DFT results

tetragonal IrCu2Ni (I4/mmm, #139), -2.4% equibiaxial strain in (100)
functional: GGA-PBEsol
density of states within about 0.2 eV of the Fermi energy: 1.499 states/eV per atom
avg. Fermi velocity vF: 1.885 10⁵ m/s
spin polarisation in the vicinity of the Fermi level: -31.70 %
largest single-site spin moment (m_max): 0.358 Bohr magnetons
strain energy: 7.407 meV per atom
half-trace of the in-plane stress tensor (compression negative): -4.557 GPa

rhombohedral LaScP2 (R-3m, #166)
functional: HSE
density of states within about 0.2 eV of the Fermi energy: 0.057 states/eV per atom